Within DD-PBE0 on HSE06 geometries, the O_i–Hf_La pair in hexagonal lanthanum sesquioxide (charge +2, spin 1/2, about C1 symmetry, nucleus: La with 8 O at 2.34 to 3.03 Å, 2.77 Å from the atom with the most spin) (remark: the isotropic part lacks core polarization) is found to have an isotropic ¹³⁹La hyperfine coupling a of -15.5 MHz and an axial ¹³⁹La hyperfine coupling b (A∥ = a + 2b) of -1.08 MHz.